Computed values

- GaAs (F-43m), periodically ordered alloy containing 1 P_As per 4 As lattice sites, charge-neutral Ga4As3P cell with P-43m symmetry, sheared on the (111) plane in the [11-2] direction, remaining stresses relaxed to zero: r2SCAN elastic strain energy per atom at a shear strain of 21% 100.3 meV atom⁻¹, elastic strain energy per atom at a shear strain of 24.5% 130.6 meV atom⁻¹, elastic strain energy per atom at a shear strain of 28% 162.8 meV atom⁻¹, elastic strain energy per atom at a shear strain of 31.5% 196.4 meV atom⁻¹, elastic strain energy per atom at a shear strain of 35% 230.1 meV atom⁻¹, elastic strain energy per atom at a shear strain of 38.5% 263.7 meV atom⁻¹
- Al (Fm-3m), in uniaxial strain normal to (110), lateral lattice held: r2SCAN (remark: past the first instability in r2SCAN) strain energy at 36% tensile strain 348.7 meV atom⁻¹
- Ta (Im-3m), under (110)[1-11] shear, all other stress components relaxed: r2SCAN (remark: the structure may change to another form before the highest stress) elastic strain energy per atom at a shear strain of 12.2% 44.7 meV atom⁻¹, elastic strain energy per atom at a shear strain of 14% 55.2 meV atom⁻¹, elastic strain energy per atom at a shear strain of 17.5% 79.5 meV atom⁻¹, elastic strain energy per atom at a shear strain of 21% 108.3 meV atom⁻¹, elastic strain energy per atom at a shear strain of 22.8% 123.4 meV atom⁻¹, elastic strain energy per atom at a shear strain of 24.5% 138.2 meV atom⁻¹
- La2O3 (P-3m1), A-type structure, in tension along [10-10], other stresses relaxed: r2SCAN strain energy at 15% tensile strain 71.2 meV atom⁻¹, strain energy at 17.5% tensile strain 93.4 meV atom⁻¹, strain energy at 20% tensile strain 117.9 meV atom⁻¹, strain energy at 22.5% tensile strain 144.1 meV atom⁻¹, strain energy at 24% tensile strain 160.2 meV atom⁻¹, strain energy at 25% tensile strain 171.0 meV atom⁻¹
- TiN (Fm-3m), under (001)[110] shear, all other stress components relaxed: r2SCAN elastic strain energy per atom at a shear strain of 1.4% 1.1 meV atom⁻¹, elastic strain energy per atom at a shear strain of 3.5% 6.6 meV atom⁻¹, elastic strain energy per atom at a shear strain of 7% 26.2 meV atom⁻¹, elastic strain energy per atom at a shear strain of 10.5% 58.4 meV atom⁻¹, elastic strain energy per atom at a shear strain of 14% 103.1 meV atom⁻¹, elastic strain energy per atom at a shear strain of 17.5% 159.4 meV atom⁻¹
- Si (Fd-3m), in shear on (001) along [100], other stresses relaxed: r2SCAN elastic strain energy per atom at a shear strain of 1.4% 1.0 meV atom⁻¹, elastic strain energy per atom at a shear strain of 3.5% 6.3 meV atom⁻¹, elastic strain energy per atom at a shear strain of 7% 25.3 meV atom⁻¹, elastic strain energy per atom at a shear strain of 10.5% 56.3 meV atom⁻¹, elastic strain energy per atom at a shear strain of 14% 97.6 meV atom⁻¹, elastic strain energy per atom at a shear strain of 17.5% 147.5 meV atom⁻¹
- LiTaO3 (R3c), LiNbO3-type crystal, [0-111] shear loading on (01-12), cell otherwise free to relax: r2SCAN elastic strain energy per atom at a shear strain of 19.2% 105.1 meV atom⁻¹, elastic strain energy per atom at a shear strain of 21% 119.0 meV atom⁻¹
- AlN (P6_3mc), periodically ordered alloy containing 1 P_N per 8 N lattice sites, WZ structure, P3m1 Al8N7P cell, charge state q = 0, (10-10)[-12-10] shear loading, other σ_ij = 0: r2SCAN elastic strain energy per atom at a shear strain of 1.4% 0.8 meV atom⁻¹, elastic strain energy per atom at a shear strain of 3.5% 4.8 meV atom⁻¹, elastic strain energy per atom at a shear strain of 7% 18.8 meV atom⁻¹, elastic strain energy per atom at a shear strain of 10.5% 41.2 meV atom⁻¹, elastic strain energy per atom at a shear strain of 14% 70.6 meV atom⁻¹, elastic strain energy per atom at a shear strain of 17.5% 104.7 meV atom⁻¹
- Fe (Im-3m), under (110)[1-10] shear, all other stress components relaxed: PBEsol elastic strain energy per atom at a shear strain of 1.4% 0.5 meV atom⁻¹, elastic strain energy per atom at a shear strain of 3.5% 3.2 meV atom⁻¹, elastic strain energy per atom at a shear strain of 7% 12.5 meV atom⁻¹, elastic strain energy per atom at a shear strain of 10.5% 27.3 meV atom⁻¹, elastic strain energy per atom at a shear strain of 14% 46.3 meV atom⁻¹, elastic strain energy per atom at a shear strain of 17.5% 68.1 meV atom⁻¹
- InP (F-43m), in tension along [210], other stresses relaxed: r2SCAN strain energy at 1% tensile strain 0.6 meV atom⁻¹, strain energy at 2.5% tensile strain 3.9 meV atom⁻¹, strain energy at 5% tensile strain 15.4 meV atom⁻¹, strain energy at 7.5% tensile strain 34.0 meV atom⁻¹, strain energy at 10% tensile strain 59.1 meV atom⁻¹, strain energy at 12.5% tensile strain 89.9 meV atom⁻¹
- SrTiO3 (Pm-3m), cubic perovskite structure, in shear on (110) along [1-10], other stresses relaxed: r2SCAN (remark: in r2SCAN the structure is unstable, or nearly so, even before it's strained) elastic strain energy per atom at a shear strain of 1.4% 0.9 meV atom⁻¹, elastic strain energy per atom at a shear strain of 3.5% 5.5 meV atom⁻¹, elastic strain energy per atom at a shear strain of 7% 21.9 meV atom⁻¹, elastic strain energy per atom at a shear strain of 10.5% 48.4 meV atom⁻¹, elastic strain energy per atom at a shear strain of 14% 84.0 meV atom⁻¹, elastic strain energy per atom at a shear strain of 17.5% 127.4 meV atom⁻¹
- AlAs (F-43m), in shear on (111) along [1-10], other stresses relaxed: r2SCAN elastic strain energy per atom at a shear strain of 1.4% 0.5 meV atom⁻¹, elastic strain energy per atom at a shear strain of 3.5% 3.2 meV atom⁻¹, elastic strain energy per atom at a shear strain of 7% 12.6 meV atom⁻¹, elastic strain energy per atom at a shear strain of 10.5% 28.0 meV atom⁻¹, elastic strain energy per atom at a shear strain of 14% 48.9 meV atom⁻¹, elastic strain energy per atom at a shear strain of 17.5% 74.8 meV atom⁻¹
- Ge (Fd-3m), tensile loading in the [211] direction, uniaxial stress state: r2SCAN strain energy at 15% tensile strain 167.7 meV atom⁻¹, strain energy at 17.5% tensile strain 215.5 meV atom⁻¹, strain energy at 20% tensile strain 264.4 meV atom⁻¹, strain energy at 22.5% tensile strain 312.7 meV atom⁻¹
- InSb (F-43m), in tension along [110], other stresses relaxed: r2SCAN strain energy at 15% tensile strain 110.7 meV atom⁻¹, strain energy at 17.5% tensile strain 142.5 meV atom⁻¹, strain energy at 20% tensile strain 175.4 meV atom⁻¹, strain energy at 22.5% tensile strain 208.1 meV atom⁻¹, strain energy at 23.8% tensile strain 224.0 meV atom⁻¹, strain energy at 25% tensile strain 238.9 meV atom⁻¹
- HfO2 (P2_1/c), shear along [010] on (101) with the remaining stresses relaxed, baddeleyite cell with a < b < c and β = 100°: r2SCAN elastic strain energy per atom at a shear strain of 16.5% 89.8 meV atom⁻¹, elastic strain energy per atom at a shear strain of 17.5% 98.7 meV atom⁻¹
- NiSi (Pnma), MnP-type structure, axes b < a < c, in shear on (101) along [010], other stresses relaxed: r2SCAN (remark: past the peak, where the crystal may have given way) elastic strain energy per atom at a shear strain of 11.8% 65.1 meV atom⁻¹
- CeO2 (Fm-3m), fluorite, sheared on the (111) plane in the [11-2] direction, all other stresses relaxed to zero: r2SCAN (remark: past the first instability in r2SCAN) elastic strain energy per atom at a shear strain of 21% 136.1 meV atom⁻¹, elastic strain energy per atom at a shear strain of 24.5% 177.5 meV atom⁻¹, elastic strain energy per atom at a shear strain of 28% 219.9 meV atom⁻¹, elastic strain energy per atom at a shear strain of 31.5% 259.2 meV atom⁻¹, elastic strain energy per atom at a shear strain of 35% 285.3 meV atom⁻¹
- TaN (P-6m2), WC-type structure, in shear on (10-10) along [0001], other stresses relaxed: r2SCAN elastic strain energy per atom at a shear strain of 15.4% 173.8 meV atom⁻¹, elastic strain energy per atom at a shear strain of 17.5% 210.5 meV atom⁻¹, elastic strain energy per atom at a shear strain of 21% 269.2 meV atom⁻¹
- Ru (P6_3/mmc), tensile loading in the [0001] direction, uniaxial stress state: r2SCAN (remark: past the first instability in r2SCAN) strain energy at 7.5% tensile strain 119.6 meV atom⁻¹, strain energy at 10% tensile strain 201.2 meV atom⁻¹, strain energy at 12.5% tensile strain 296.4 meV atom⁻¹, strain energy at 15% tensile strain 399.9 meV atom⁻¹, strain energy at 17.5% tensile strain 506.0 meV atom⁻¹, strain energy at 20% tensile strain 610.6 meV atom⁻¹
- Mo (Im-3m), [111] compression with full transverse and shear relaxation: r2SCAN (remark: past the first instability in r2SCAN) elastic strain energy per atom under a compressive strain of 12% 303.3 meV atom⁻¹, elastic strain energy per atom under a compressive strain of 14% 443.7 meV atom⁻¹, elastic strain energy per atom under a compressive strain of 16% 621.9 meV atom⁻¹, elastic strain energy per atom under a compressive strain of 18% 840.9 meV atom⁻¹, elastic strain energy per atom under a compressive strain of 20% 1112.8 meV atom⁻¹, elastic strain energy per atom under a compressive strain of 22% 1453.9 meV atom⁻¹
- LiNbO3 (R3c), LiNbO3 prototype, uniaxial deformation normal to the (11-20) plane, zero transverse strain: r2SCAN strain energy at 1.2% tensile strain 0.8 meV atom⁻¹, strain energy at 3% tensile strain 5.3 meV atom⁻¹, strain energy at 6% tensile strain 20.0 meV atom⁻¹, strain energy at 7.5% tensile strain 29.8 meV atom⁻¹, strain energy at 8.1% tensile strain 33.7 meV atom⁻¹, strain energy at 9% tensile strain 40.0 meV atom⁻¹
- Ti (P6_3/mmc), under (0001)[1-100] shear, all other stress components relaxed: r2SCAN (remark: in r2SCAN the structure is unstable, or nearly so, even before it's strained) elastic strain energy per atom at a shear strain of 1.4% 0.6 meV atom⁻¹, elastic strain energy per atom at a shear strain of 3.5% 3.5 meV atom⁻¹, elastic strain energy per atom at a shear strain of 7% 13.6 meV atom⁻¹, elastic strain energy per atom at a shear strain of 10.5% 29.3 meV atom⁻¹, elastic strain energy per atom at a shear strain of 14% 49.4 meV atom⁻¹, elastic strain energy per atom at a shear strain of 17.5% 72.5 meV atom⁻¹
- TiSi2 (Fddd), C54 structure, axes b < a < c, in tension along [001], other stresses relaxed: r2SCAN (remark: past the first instability in r2SCAN) strain energy at 10% tensile strain 131.0 meV atom⁻¹, strain energy at 12.5% tensile strain 187.7 meV atom⁻¹, strain energy at 15% tensile strain 247.8 meV atom⁻¹, strain energy at 17.5% tensile strain 310.3 meV atom⁻¹, strain energy at 20% tensile strain 374.5 meV atom⁻¹, strain energy at 22.5% tensile strain 439.2 meV atom⁻¹
- Al2O3 (R-3c), corundum phase, under uniaxial tensile stress in the [10-10] direction: r2SCAN strain energy at 1% tensile strain 1.1 meV atom⁻¹, strain energy at 2.5% tensile strain 6.8 meV atom⁻¹, strain energy at 5% tensile strain 25.7 meV atom⁻¹, strain energy at 7.5% tensile strain 54.2 meV atom⁻¹, strain energy at 8.8% tensile strain 71.2 meV atom⁻¹, strain energy at 10% tensile strain 89.4 meV atom⁻¹